crystal & space group & case & method & cell volume per atom [Å^3/atom] \\
\hline
Cd2 Mg1 Te3 & Cmc2$_{1}$, #36 & uniaxial [001] strain of -1.5% & r²SCAN & 34.6 \\
Pt2 S4 Se2 Sn1 & P3m1, #156 & uniaxial [1$\bar{1}$00] strain of +1.5% & rVV10 & 21.5 \\
Ag1 Bi2 La1 & P4/nmm, #129 & - & GGA-PBEsol & 27.2 \\
Al1 As2 B4 Sb3 & Imm2, #44 & uniaxial [001] strain of +0.75% & GGA-PBEsol & 17.7 \\